compound	space group	functional	energy of mixing from Zr3TiO8 and Hf3TiO8 in the I-42m structure [meV/atom]
HfZr2TiO8	I-42m	MACE-MPA-0 (machine-learned potential)	-0.019